Ca2ScSbO6 [Fm-3m, cubic] by revTPSS -> electron effective mass 0.37 m_e
Ca3SeC3 [P-6m2, hexagonal] by r2SCAN meta-GGA -> electron effective mass 1.20 m_e
HfSn2GeO8 [Cmmm, orthorhombic] by vdW-DF3-opt2 -> electron effective mass 0.27 m_e
Hf2Ti4SiGeO16 [Immm, orthorhombic] by DFT (PBEsol) -> electron effective mass 1.29 m_e